Computed values

the gas-phase ion-pair formation e⁻ + hfac → CF3C(O)CHCO⁻ + CF3⁺ + e⁻, parent molecule: the neutral radical of the hexafluoroacetylacetonato ligand by PBE0-D3(BJ)//ωB97X-D3(BJ) (remark: not checked against measurements) => thermochemical threshold energy at 0 K 8.70 eV
reaction Ru(C2H5)Cp(CO)2* → Ru(CH3CH)Cp(CO)2* + H* on Ru(0001) precovered with 10.1 O per nm², 1.59 nm² cell by harmonic transition-state theory on RPBE//rev-vdW-DF2 (remark: the barrier may be too high, as the path starts above the reactants' lowest state; may be too fast, as any rise to the separated fragments isn't counted; the reactant is unbound in this method, so this means little) => log10 of the forward rate constant in s⁻¹ (200 °C) -0.6, log10 of the forward rate constant in s⁻¹ (300 °C) 1.6, log10 of the forward rate constant in s⁻¹ (400 °C) 3.2
gaseous BMeF, name: fluoro(methyl)boron by ωB97M-V//ωB97X-D3(BJ) => adiabatic ionization energy 6.77 eV
Mo(c-CCHCHCHCHCH)(C₆H₆)* → Mo(C₆H₆)* + c-CCHCHCHCHCH* on Mo(111) by rev-vdW-DF2 => Mo-C distance in the transition state (breaking bond) 3.35 Å, magnitude of the transition state's imaginary frequency (rigid slab) 68 cm-1, net Bader charge on the adsorbate in the transition state -2.32 e, zero-point correction to the forward barrier -0.08 eV
amorphous porous organosilicate (SiCOH) with a 2:3 molar ratio of methyl groups to silicon (Si₂₇C₁₈O₄₅H₅₄ structural model), reaction Si-CH3 + HCl → Si-Cl + CH4 of one molecule with one Si-CH3 bond, at one 1.84 Å bond picked as typical, with the attacked Si bonded to 3 O and 1 C, and the leaving C to 3 H and 1 Si at angles of 111°, 111° and 112° to the bond by r2SCAN on r2SCAN+rVV10 geometries (remark: the same calculation in r2SCAN+rVV10 missed its lab check on reaction energies; the glass is a bond-switching model) => reaction energy (from the free gas and the empty glass, with the by-product removed to the gas, negative if favourable) -1.12 eV
gaseous AgCl(SMe2) by PBE0-D3(BJ) => dipole moment 9.24 D, HOMO energy -6.89 eV, calculated HOMO-LUMO gap 6.01 eV, zero-point energy 206.0 kJ/mol, standard entropy at 298 K 389 J/(mol K), harmonic wavenumber of the strongest infrared band 1465 cm-1
a-Si₃N₄ with 4.3 NH₂/nm² and 4.3 NH/nm², reaction N-H* + SiH(NMe2)3 → N-SiH(NMe2)2* + HNMe2 (SiH(NMe2)3 = tris(dimethylamino)silane), 1.16 nm² cell by HSE06-D3(BJ)//r2SCAN+rVV10 (remark: r2SCAN+rVV10 missed its lab check on barriers; its edge-sharing tetrahedra may be unusually reactive; one patch of a glass that a learned potential made; the adsorbed and transition states count from slightly different forms of the surface; the slab has a lower form) => activation barrier (from the adsorbed state) 1.32 eV
clean (111) surface of copper in comparison with amorphous HfO₂ bearing 6.7 OH per square nanometer, initial uptake of HfI4 after the inhibitor 3-hexyne (100 Pa; a layer with a one-molecule gap in each cell wherever it stays), precursor at 10 Pa by transition-state theory on optB88-vdW//r2SCAN+rVV10 (no better than guessing on published processes) (remark: r2SCAN+rVV10 missed its lab check on sticking probabilities; first steps on ideal surfaces, not a film's selectivity; one patch of a glass that a learned potential made; this approach missed its lab check on selectivity; uptake on Cu(111) may be too high; uptake on HfO2 may be too high) => log10 of the uptake rate on Cu(111) over that on HfO2 (150 °C) 0.0, log10 of the uptake rate on Cu(111) over that on HfO2 (250 °C) 0.0, log10 of the uptake rate on Cu(111) over that on HfO2 (350 °C) -0.8
gas-phase electron-impact dissociative ionization e + SiCl₂(NH₂) → SiCl(NH₂)⁺ + Cl + 2e by PBE0-D3(BJ)//ωB97X-D3(BJ) (remark: not checked against measurements) => thermochemical threshold energy at 0 K 11.69 eV
an isolated pair of neutral Mg and Cr atoms, lowest electronic state found, head-on collision, by centre-of-mass energy by scalar-relativistic CCSD(T) (remark: not checked against measurements) => distance of closest approach (at 1000 eV) 0.4223 Å, distance of closest approach (at 3000 eV) 0.2726 Å
T-phase (P4mm) PbZr₀.₅Ti₀.₅O₃ (001) layer between two grounded Al (001) contacts, 17 cation planes thick, ending in (Zr,Ti)O2, ordered alloy, fcc Al strained to fit the film, abrupt single-domain model, planes counted from the interface that the polarization points away from by r2SCAN+rVV10 (remark: not checked against measurements) => mean cation Bader charge in cation plane 7 2.45 e, mean cation Bader charge in cation plane 8 1.40 e, mean cation Bader charge in cation plane 9 2.45 e, mean cation Bader charge in cation plane 10 1.40 e, mean cation Bader charge in cation plane 11 2.45 e, mean cation Bader charge in cation plane 12 1.40 e
dissociation of adsorbed CH₃C(CH₂)NC(CH₃)NC(CH₂)CH₂ into adsorbed CH₃C(CH)NC(CH₃)NC(CH₂)CH₂ and H on Cu(111) by RPBE//rev-vdW-DF2 (remark: not checked against measurements) => reaction energy (each species adsorbed separately) 0.38 eV
C54 TiSi2 [Fddd], Ti on Si's site by r2SCAN meta-GGA (remark: not checked against measurements) => lowest principal value of the elastic dipole (positive if it expands the crystal) 1.1 eV, middle principal value of the elastic dipole (positive if it expands the crystal) 4.4 eV, highest principal value of the elastic dipole (positive if it expands the crystal) 12.8 eV
amorphous oxide of In and Ga in the atomic ratio 1:1, Ga atom (bonded to 4 O; 3.24 Å from the defect) at interstitial H (charge -1; as H on metal; nearest metals In at 1.7 Å, In at 2.0 Å, Ga at 3.2 Å, Ga at 3.5 Å and In at 3.5 Å) by r2SCAN meta-GGA (remark: not checked against measurements; a learned potential made the glass; usually not the lowest form at this charge; includes a lasting rearrangement of the glass; without the cell's charged background, about 0.2 eV higher per unit of positive charge; with the core hole its sign may differ) => initial-state Ga 1s binding-energy shift (relative to its element's mean in the defect-free film) -0.13 eV, initial-state Ga 1s binding-energy shift (relative to the same atom without the defect) 0.02 eV
CH₃CH(CH₃)CH(CH₃)CH₃/RuAl(100) (Al-terminated) by rev-vdW-DF2 (remark: this method missed its lab check on binding energies) => harmonic free energy of adsorption at 10 Pa (200 °C) 0.65 eV, harmonic free energy of adsorption at 10 Pa (300 °C) 0.88 eV, harmonic free energy of adsorption at 10 Pa (400 °C) 1.11 eV
reaction H₂O + GeF(OH)₂(SiH₃) → GeF(OH)₃ + SiH₄ in aqueous solution, undissociated molecules at 1 mol/L in pure water, no explicit solvent by PBE0-D3(BJ)/SMD//B3LYP-D4 (remark: checked against only a few measurements) => Gibbs energy of reaction at 25 °C -9.7 kJ/mol
interstitial H near the interface of amorphous HfO2 on amorphous In3GaZn2O8, 5.6 Å into the amorphous HfO2 from interface 2, bonded to 1 Hf + 1 O at charge +1, bonded to 2 Hf at charge -1 by HISS (remark: one site in one model; shallow levels aren't counted) => stable charge across the gap of amorphous In3GaZn2O8 1 e
single F_Sc defect 4.8 Å beneath the Sc-terminated ScSi(010) surface, axes c < a < b, F relaxes off the site by rev-vdW-DF2 => height of F above the clean surface's top atoms -3.87 Å, displacement of F from the lattice site 2.20 Å, distance from F to the nearest Sc 2.16 Å, distance from F to the nearest Si 2.53 Å, Bader charge of F -0.85 e, largest displacement of a host atom 0.22 Å
the reaction N(CH3)2* → CH3NCH2* + H* on Co/Si-terminated CoSi(100) by harmonic transition-state theory on optB88-vdW//rev-vdW-DF2 (remark: the same calculation in rev-vdW-DF2 missed its lab check on barriers) => log10 of the forward rate constant in s⁻¹ (200 °C) 4.6, log10 of the forward rate constant in s⁻¹ (300 °C) 6.1, log10 of the forward rate constant in s⁻¹ (400 °C) 7.1, log10 of the backward rate constant in s⁻¹ (300 °C, per site at unit coverages) 8.1
gas-phase reaction HfCpCl3 + Si(OH)3(Si(OH)3) → Hf(Si(OH)3)CpCl2 + SiCl(OH)3, second reactant: a molecular model of an oxygen vacancy, which is an Si-Si bond; surface modeled: silica by PBE0-D3(BJ)//ωB97X-D3(BJ) (remark: not checked against measurements) => reaction enthalpy at 298 K 75.9 kJ/mol
the gas-phase reaction Hf(NiPr2)(OMe)3 → Hf(NHiPr)(OMe)3 + propene by transition-state theory on ωB97M(2)//PBE0-D3(BJ) (remark: not checked against measurements) => log10 of the high-pressure rate constant in s⁻¹ (200 °C) -18.3, log10 of the high-pressure rate constant in s⁻¹ (300 °C) -12.8, log10 of the high-pressure rate constant in s⁻¹ (400 °C) -8.9
amorphous oxide of Ga and Zn in the atomic ratio 5:1, 102 O atoms, defect-free, quenched sample 2 by r2SCAN meta-GGA (remark: such values missed their lab check; a learned potential made the glass) => mean size of the quadrupole coupling C_Q of ¹⁷O (over all) 4.90 MHz, mean size of the quadrupole coupling C_Q of ¹⁷O (over the 3 bonded to 2 metals) 5.14 MHz, mean size of the quadrupole coupling C_Q of ¹⁷O (over the 89 bonded to 3 metals) 5.11 MHz, mean size of the quadrupole coupling C_Q of ¹⁷O (over the 10 bonded to 4 metals) 2.95 MHz
amorphous oxide of In and Zn in the atomic ratio 1:2, H that isn't a hydroxyl's at an O vacancy holding one H (charge 0; with one electron trapped on metals) by HSE06 on r2SCAN geometries (remark: not checked against measurements; a learned potential made the glass; such forms are almost never the stable ones; most sites may ionize in a larger cell) => isotropic ¹H hyperfine coupling (mean over 5 sites) 12 MHz, isotropic ¹H hyperfine coupling (lowest of 5 sites) 7 MHz, isotropic ¹H hyperfine coupling (highest of 5 sites) 25 MHz, scatter (1σ) of the isotropic ¹H hyperfine coupling (over 5 sites) 7.00 MHz
gas-phase dissociation BCl2(NHtBu)⁻ → BCl(NHtBu)⁻ + Cl by ωB97M-V//ωB97X-D3(BJ) (remark: not checked against measurements; the ion is at best metastable; a dipole-bound anion wouldn't show in this basis) => dissociation energy at 0 K 3.77 eV